{"formula": "Ga2Al2TeSe5", "sg": "P1", "xc": "HSE06", "density [g/cm³]": 4.396, "mean distance to the nearest neighbour [Å]": 2.392, "lattice constant a [Å]": 6.893, "lattice constant b [Å]": 6.992, "lattice constant c [Å]": 7.523, "mean distance from Se to its 2 nearest neighbours [Å]": 2.400}